Calculations on ordered Mg₀.₇₅Cd₀.₂₅CuO₂ (#6) with MACE-MPA-0 (machine-learned potential) yield a volume of 12.5 Å³/atom.
Calculations on CoEr₂Ge₂ (#12) with PBE yield a volume of 19.3 Å³/atom.